First-principles data

Compound, Case, Functional, Remark, Result
"HfO2(-111) (monoclinic, clean surface)", "F atom (bonded to S, and to Hf of the surface) of intact adsorbed SF6, coverage 0.76 × 10¹⁴ cm⁻²", r2SCAN ΔSCF on r2SCAN+rVV10 geometries, "its lab check passed, but had no case like this; less sure, as electrons probably drifted into a level that the hole pulls down", binding energy Eb of the fluorine 1s level with respect to the vacuum level of the surface without adsorbates (calibrated to one measured line) 694.15 eV
amorphous Al2O3 with 7.2 F atoms/nm², surface F atom (bonded to 2 Al; level with the surface's top heavy atom; one of 2 alike), r2SCAN ΔSCF on r2SCAN+rVV10 geometries, "its lab check passed, but had no case like this; one small patch, and a learned potential made the glass; the surface is metastable, as it has a lower form", F 1s XPS binding energy on the vacuum scale with single-line experimental calibration 692.31 eV
adsorbate-free Rh(111), "F atom (bonded to W; one of 3 alike) of intact adsorbed WF6, coverage 1.01 × 10¹⁴ cm⁻²", RPBE ΔSCF on r2SCAN+rVV10 geometries, "its lab check passed, but had no case like this", "binding energy of the F 1s photoemission line (zero at the Fermi level, calibrated using one measured line) 683.66 eV"
adsorbate-free Co(0001), "F atom (bonded to 3 Co of the surface) of reacted MoF6 (split into F5Mo (on Co) and F (on Co)), coverage 1.19 × 10¹⁴ cm⁻²", r2SCAN ΔSCF on r2SCAN+rVV10 geometries, "its lab check passed, but had no case like this; other products may be lower", "binding energy of the F 1s photoemission line (zero at the Fermi level, calibrated using one measured line) 683.67 eV"
bare Mo(110), "F atom (in C4F4; bonded to C; one of 2 alike) of reacted hexafluorobutadiene (split into C4F4 (on Mo) and 2 × F (on Mo)), coverage 0.89 per nm²", r2SCAN ΔSCF on r2SCAN+rVV10 geometries, "its lab check passed, but had no case like this; other products may be lower", "binding energy of the F 1s photoemission line (zero at the Fermi level, calibrated using one measured line) 686.06 eV"
bare (110) face of RuAl, "F atom (bonded to B, and to Ru of the surface; one of 2 alike) of intact adsorbed BF3, coverage 1.00 × 10¹⁴ cm⁻²", RPBE ΔSCF on r2SCAN+rVV10 geometries, "its lab check passed, but had no case like this", "binding energy of the F 1s photoemission line (zero at the Fermi level, calibrated using one measured line) 685.71 eV"
"Si(100)-(2×1), with one OH and one H on each dimer, and every OH on the same side of the row", "F atom (in C5H2F6O2; bonded to C; one of 6 alike) of reacted hexafluoroacetylacetone (enol) (inserted into a surface Si-Si bond), coverage 0.85 per nm²", r2SCAN ΔSCF on r2SCAN+rVV10 geometries, "its lab check passed, but had no case like this; other products may be lower", binding energy Eb of the fluorine 1s level with respect to the vacuum level of the surface without adsorbates (calibrated to one measured line) 692.23 eV
"O-covered Ir(111) (0.25 ML, fcc sites, 2×2)", "F atom (bonded to C; one of 2 alike) of intact adsorbed CF2, coverage 0.98 × 10¹⁴ cm⁻²", PBEsol ΔSCF on r2SCAN+rVV10 geometries, "its lab check passed, but had no case like this; at best metastable, as a reacted form is lower", "binding energy of the F 1s photoemission line (zero at the Fermi level, calibrated using one measured line) 686.82 eV"
bare (110) face of NiAl, "F atom (bonded to W, and to Al of the surface; F-W 2.18 Å, F-surface Al 1.80 Å; one of 2 alike) of intact adsorbed WF6, coverage 1.08 × 10¹⁴ cm⁻²", r2SCAN ΔSCF on r2SCAN+rVV10 geometries, "its lab check passed, but had no case like this; partly dissociated, with a bond stretched by over 18%; may be in another magnetic state; at best metastable, as a reacted form is lower", "binding energy of the F 1s photoemission line (zero at the Fermi level, calibrated using one measured line) 684.88 eV"
"hydroxylated anatase TiO2(001), with 4.7 terminal OH per nm²", "F atom (in F5Mo; bonded to Mo, and to Ti of the surface; F-Mo 1.99 Å, F-surface Ti 2.12 Å) of reacted MoF6 (split into F5MoO (with O from the slab, on Ti) and F (on Ti)), coverage 0.78 per nm²", PBEsol ΔSCF on r2SCAN+rVV10 geometries, "its lab check passed, but had no case like this; the real surface's full reconstruction is left out; other products may be lower", binding energy Eb of the fluorine 1s level with respect to the vacuum level of the surface without adsorbates (calibrated to one measured line) 691.44 eV
adsorbate-free Ru(0001), "F atom (bonded to 3 Ru of the surface) of the adsorbed product of the step MoF6 → MoF5* + F*, coverage 0.99 × 10¹⁴ cm⁻²", r2SCAN ΔSCF on r2SCAN+rVV10 geometries, "its lab check passed, but had no case like this; the product may have lower forms", "binding energy of the F 1s photoemission line (zero at the Fermi level, calibrated using one measured line) 683.17 eV"
"bare NiSi(010), in the setting Pnma, whose b is the shortest axis", "F atom (bonded to Mo; 3.0 Å above the adsorbate-free surface's top heavy atom) of intact adsorbed MoF6, coverage 0.89 per nm²", RPBE ΔSCF on r2SCAN+rVV10 geometries, "its lab check passed, but had no case like this; the thin slab distorts; the surface is metastable, as it has a lower form; partly dissociated, with a bond stretched by over 18%; at best metastable, as a reacted form is lower", "binding energy of the F 1s photoemission line (zero at the Fermi level, calibrated using one measured line) 684.09 eV"
bare C54-phase TiSi2(001), "F atom (in F4Mo; bonded to Mo; one of 2 alike) of reacted MoF6 (split into F4Mo (on Si and Ti) and 2 × F (on Ti)), coverage 0.64 × 10¹⁴ cm⁻²", RPBE ΔSCF on r2SCAN+rVV10 geometries, "its lab check passed, but had no case like this; the thin slab distorts; the surface is metastable, as it has a lower form; other products may be lower", "binding energy of the F 1s photoemission line (zero at the Fermi level, calibrated using one measured line) 683.74 eV"
bare (110) face of InP, "F atom (bonded to In of the surface) of reacted XeF2 (split into Xe (with no bond to the surface), F (on P) and F (on In)), coverage 0.68 × 10¹⁴ cm⁻²", HSE06 ΔSCF on r2SCAN+rVV10 geometries, "its lab check passed, but had no case like this; other products may be lower", binding energy Eb of the fluorine 1s level with respect to the vacuum level of the surface without adsorbates (calibrated to one measured line) 687.35 eV
am-InGaZnO4 with a surface OH concentration of 6.9 per nm², "F atom (bonded to Si; F-Si 1.66 Å) of intact adsorbed SiF4, coverage 0.86 × 10¹⁴ cm⁻²", HSE06 ΔSCF on r2SCAN+rVV10 geometries, "its lab check passed, but had no case like this; one small patch, and a learned potential made the glass; the surface is metastable, as it has a lower form; a bond of the surface opens", binding energy Eb of the fluorine 1s level with respect to the vacuum level of the surface without adsorbates (calibrated to one measured line) 691.52 eV
"NH2- and NH-covered beta-phase Si3N4(0001) (6.0 and 6.0 per nm², respectively)", "F atom (bonded to Si; one of 2 alike) of intact adsorbed SiF2, coverage 0.67 × 10¹⁴ cm⁻²", r2SCAN ΔSCF on r2SCAN+rVV10 geometries, "its lab check passed, but had no case like this; at best metastable, as a reacted form is lower", binding energy Eb of the fluorine 1s level with respect to the vacuum level of the surface without adsorbates (calibrated to one measured line) 689.29 eV
amorphous InGaZnO4 with an amorphous SiO2 overlayer, added F atom (bonded to 1 Zn at 1.92 Å and 1 In at 2.16 Å with an angle of 143°; 1.4 Å into the amorphous InGaZnO4 from the interface) at an O vacancy with added 2 F (charge 0; 1.3 Å into the amorphous InGaZnO4 from the interface) in a stack, HSE06 ΔSCF, atoms' shifts narrowly missed their lab check; one small model of the interface, "F 1s core-electron binding energy (CEBE) relative to Ev of amorphous InGaZnO4, after one-point calibration to experiment 682.01 eV"
α-cristobalite SiO2(101) surface with 2.4 OSi(CH3)3 and 2.4 OH groups per nm², "F atom (in CHF2; bonded to C; one of 2 alike) of reacted CF2 (turned into CHF2 (with H from the slab, on C)), coverage 0.61 × 10¹⁴ cm⁻²", PBEsol ΔSCF on r2SCAN+rVV10 geometries, "its lab check passed, but had no case like this; one of several forms of this termination; other products may be lower", binding energy Eb of the fluorine 1s level with respect to the vacuum level of the surface without adsorbates (calibrated to one measured line) 692.14 eV
"bare CoSi2(111), ending in a Si-Co-Si trilayer", "F atom (bonded to Si of the surface; one of 3 alike) of reacted SF6 (split into F3S (on Co) and 3 × F (on Si)), coverage 0.91 per nm²", RPBE ΔSCF on r2SCAN+rVV10 geometries, "its lab check passed, but had no case like this; other products may be lower", "binding energy of the F 1s photoemission line (zero at the Fermi level, calibrated using one measured line) 684.70 eV"
AlN(0001) slab with a mixed top termination of 75% Al–NH2 and 25% Al–NH3, "F atom (bonded to Al of the surface; accepting an H bond from N) of reacted XeF2 (split into Xe (with no bond to the surface), F (with no bond to the surface) and F (on Al)), coverage 1.00 × 10¹⁴ cm⁻²", HSE06 ΔSCF on r2SCAN+rVV10 geometries, "its lab check passed, but had no case like this; the slab has an unscreened polarization field; the slab's own field lowers the top's lines by roughly 0.55 eV against the substrate's; other products may be lower", binding energy Eb of the fluorine 1s level with respect to the vacuum level of the surface without adsorbates (calibrated to one measured line) 688.66 eV
"fluorinated bixbyite In2O3(111), with 3.4 bridging F per nm²", surface F atom (bonded to 2 In; level with the surface's top heavy atom; one of 3 alike), PBEsol ΔSCF on r2SCAN+rVV10 geometries, "its lab check passed, but had no case like this", F 1s XPS binding energy on the vacuum scale with single-line experimental calibration 689.25 eV
4H-SiC(1-100)/SiO2 interface structure, added F atom (bonded to 1 Si at 1.59 Å; 1.2 Å into the amorphous SiO2 from the interface) at a Si dangling bond (backed by three C) with added F (charge 0; 0.5 Å into the amorphous SiO2 from the interface) in a stack, HSE06 ΔSCF, atoms' shifts narrowly missed their lab check; one small model of the interface, "EB(F 1s) relative to E_VBM(4H-SiC), calibrated to one measured peak 684.08 eV"
bare (100) face of TiN, "F atom (bonded to Si, and to Ti of the surface; one of 4 alike) of intact adsorbed SiF4, coverage 0.86 × 10¹⁴ cm⁻²", r2SCAN ΔSCF on r2SCAN+rVV10 geometries, "its lab check passed, but had no case like this", "binding energy of the F 1s photoemission line (zero at the Fermi level, calibrated using one measured line) 687.17 eV"
bare W(110), "F atom (bonded to Si, and to W of the surface; F-Si 1.84 Å, F-surface W 2.12 Å; one of 2 alike) of intact adsorbed SiF4, coverage 0.88 per nm²", PBEsol ΔSCF on r2SCAN+rVV10 geometries, "its lab check passed, but had no case like this; partly dissociated, with a bond stretched by over 18%; at best metastable, as a reacted form is lower", "binding energy of the F 1s photoemission line (zero at the Fermi level, calibrated using one measured line) 684.84 eV"